Computed values

According to RPBE, the orthorhombic NiPd2Co (110) surface (Pmm2, orthorhombic) (10.6 Å film) (remark: doubtful: it includes the strain energy of another functional's geometry) has a surface energy σ of 1.20 J/m².
According to r2SCAN, the rhombohedral GaZnPtBa (11-20) surface (R3m, rhombohedral) (8.8 Å film) has a surface energy σ of 0.76 J/m².